The reaction [C3H6Cl2Si]H* + RuO4 → [C3H6Cl2Si]ORuO2(OH)* at a full inhibitor layer of trichloro(propyl)silane (bound by Si(nPr)Cl3 → SiC3H7Cl2* + Cl*; 2.0 per nm²) on bare Cu(111) (1.48 nm² cell) was studied in r2SCAN+rVV10 (remark: not checked against measurements), where its reaction energy to the adsorbed products, relative to the separated reactants equals -0.82 eV.

(La, Al) co-substituted perovskite SrTiO₃ (1 La on Sr sites and 1 Al on Ti sites per 4 formula units) (lowest arrangement found, (001) film clamped to the lattice of LaNiO3, space group P2, pseudocubic axes a ≤ b, single domain at 0 K and fixed strain) was studied in r2SCAN+rVV10 with PBEsol's Born charges and ε∞ (remark: this method missed its lab check; for one orientation of the dopants; omits the quantum motion that keeps real SrTiO3 non-polar), where its mean static relative permittivity equals 77.5, its out-of-plane static dielectric constant equals 75.3, its static relative permittivity along the a axis equals 60.2, its b-axis static dielectric constant equals 97.2 and its static permittivity parallel to the c axis equals 75.3.

Within B2GP-PLYP-D3(BJ)//ωB97X-D3(BJ), the gas-phase dissociation AuMe2 → AuMe + CH3 (remark: not checked against measurements) is found to have a bond dissociation energy at 0 K of 1.04 eV.

Within scalar-relativistic PBE0, an isolated pair of neutral B and Ti atoms (lowest electronic state found, head-on collision, by centre-of-mass energy) (remark: not checked against measurements) is found to have a distance of closest approach r_0 at E = 1 eV of 1.375 Å, a distance of closest approach r_0 at E = 3 eV of 1.276 Å, a distance of closest approach r_0 at E = 10 eV of 1.102 Å, a distance of closest approach r_0 at E = 30 eV of 0.911 Å, a distance of closest approach r_0 at E = 100 eV of 0.699 Å and a distance of closest approach r_0 at E = 300 eV of 0.4954 Å.

A Zn atom (neighbours O at 1.85, 1.86 and 1.90 Å; nearest metal Ga at 3.10 Å; 2.3 Å from the defect) at an O vacancy (charge +2; the missing O was bonded to 2 Ga and 1 Zn; nearest metals Zn at 2.3 Å, Ga at 2.5 Å, Ga at 2.7 Å, In at 3.3 Å and Ga at 3.8 Å) in low-density a-InGaZnO₄ (ρ = 5.24 g/cm³) was studied in r2SCAN (remark: not checked against measurements; a learned potential made the glass; includes a lasting rearrangement of the glass; without the cell's charged background, about 0.2 eV higher per unit of positive charge; with the core hole its sign may differ), where its initial-state chemical shift of the Zn 1s binding energy from its mean in the defect-free film equals 0.61 eV and its initial-state Zn 1s core-level shift (CLS) from the same atom's binding energy in the pristine structure equals 0.79 eV.

Within LDA on rescaled PBEsol geometries, the Ir (335) surface (space group Fm3̄m, #225) (unreconstructed, vicinal to (111)) (remark: not checked against measurements) is found to have a surface energy σ of 3.21 J m⁻².

The reaction GeH4(g) + H* → GeH3* + H2(g) (exchange with a surface group; the two bonds swap partners) at a surface Si atom on H-covered Si(001)-2×1, strained by +3.0% in its plane (2.51 nm² cell) was studied in HSE06-D3(BJ)//r2SCAN+rVV10 with a ωB97M-V cluster correction (remark: not checked against measurements), where its reactant adsorption energy (negative if bound) equals -0.29 eV, its energy change on going from the separated reactants to the separated products equals -0.25 eV, its reaction energy to the adsorbed product state, referenced to the separated reactants, before desorption equals -0.27 eV and its desorption energy E_des (gaseous product) equals 0.02 eV.

Within RPBE//rev-vdW-DF2, SiH₂Cl_ad on the CoSi(100) facet terminated by both Co and Si and already bearing Cl adatoms at an areal density of 8.5 nm⁻² (1.17 nm² cell) (remark: the same calculation in rev-vdW-DF2 missed its lab check on clean surfaces; the surface itself rearranges; the layer rearranges into a higher form than its reference, and a lower one may exist) is found to have a formation energy taking SiH₄(g), HCl(g) and H₂(g) as reference states of 0.78 eV and a change in adsorption energy relative to the clean surface (positive = weaker binding) of 2.17 eV.

the gas-phase reaction [MoF4]2 → 2 MoF4 was studied in ωB97M(2)//PBE0-D3(BJ) (remark: not checked against measurements; a ground state's spin is unsure), where its dissociation enthalpy (T = 298 K) equals 103.2 kJ mol⁻¹.

Within DD-r2SCAN, the Va_O-Hᵢ complex in beta-Ga₂O₃ (on the O site with 3 Ga neighbours at a mean 1.91 Å, net spin 1 μB at charge +2 and 0 μB at charge +1, in a metastable form at charge +2) (remark: one charge is never the lowest (negative U); the pair isn't bound at some charges) is found to have a transition level ε(+2/+1) measured from the VBM of 0.69 eV and a transition level ε(+2/+1) measured down from the CBM of 4.85 eV.

The reaction Si(nPr)Cl3 → SiC3H7Cl* + Cl* + Cl* (in which further bonds part too; Si(nPr)Cl3 = trichloro(propyl)silane) on clean ruthenium (0001) surface (1.01 nm² cell) was studied in optB88-vdW//r2SCAN+rVV10 (remark: r2SCAN+rVV10 missed its lab check on barriers), where its transition-state energy relative to the adsorbed state equals 0.45 eV and its saddle-point energy relative to the isolated reactants equals -0.46 eV.

Within ωB97M-V/SMD//B3LYP-D4, GeH₂(OH)-SnH₃ in an aqueous medium (before any attack on the bond shown by the dash) is found to have a WBI of the Ge–Sn bond to the leaving group of 0.94, a charge of the central Ge in Knizia's intrinsic atomic orbital scheme of 0.60 e, a leaving-tin IAO charge of 0.57 e, a HOMO eigenvalue of -9.300 eV and a lowest unoccupied molecular orbital (LUMO) energy (state may be diffuse) of 0.994 eV.

Within one-shot HSE06 on r2SCAN+rVV10 orbitals and geometries, an isolated slab with 8 metal-atom layers built from bulk non-polar Pbcn ZrO₂ in the (011) orientation (indexed on a 5.0 × 5.6 × 5.2 Å cell, with 3 H2O taken up on each face per 38 Å² cell) (remark: the same calculation in r2SCAN+rVV10 missed its lab check; the Pbcn crystal isn't quite a minimum) is found to have a surface energy σ (mean of both faces, relative to the crystal and free H2O at 0 K) of -0.05 J m⁻².

Within RPBE//rev-vdW-DF2, Ta(NH₃)Cl₅(ads) → TaCl₅(ads) + NH₃(ads) on ε-TaN(101̄1) (N termination) (remark: the barrier may be far too high, as the path may not begin at the reactant's lowest pose; only an estimate, as no saddle converged) is found to have an E_TS − E_IS, with the adsorbed reactant as initial state of 0.71 eV.

Within r2SCAN+rVV10//rev-vdW-DF2, Al₃Sc(111) slab with Al/Sc termination carrying adsorbed Al(CH₃CH(CH₂)CH₃)3 (remark: the same calculation in rev-vdW-DF2 missed its lab check) is found to have a chemisorption or physisorption energy (negative if bound) of -1.59 eV and an E_form (ref. Al(s), CH₄(g), H₂(g)) of 7.18 eV.

Within ωB97M-V//ωB97X-D3(BJ), the gas-phase reaction WF6 + SiF(OH)(OSiH3)2 → W(OSiF(OSiH3)2)F5 + HF (second reactant: a molecular model of a silanol beside a fluoride; surface modeled: silica) (remark: not checked against measurements) is found to have a Δ_rH(298 K) of -5.6 kJ mol⁻¹, a Δ_rG(100 °C, 1 bar) of 9.2 kJ mol⁻¹, a Δ_rG(200 °C, 1 bar) of 13.5 kJ mol⁻¹, a Δ_rG(300 °C, 1 bar) of 17.8 kJ mol⁻¹ and a Δ_rG(400 °C, 1 bar) of 22.0 kJ mol⁻¹.